Task: estimate the DD-PBE0 on HSE06 geometries result for a Hf vacancy defect in orthorhombic HfO2 (hafnia) (No. 29) (charge -1, spin 1/2, about C1 symmetry, nucleus: Hf with 7 O at 2.05 to 2.31 Å, 4.16 Å from the atom with the most spin) (remark: the state is in doubt; the electron may be partly the host's own; the isotropic part lacks core polarization).
Answer: isotropic component of the ¹⁷⁷Hf hyperfine tensor 0.97 MHz and axial hyperfine constant b of hafnium-177 with A∥ = a + 2b 0.18 MHz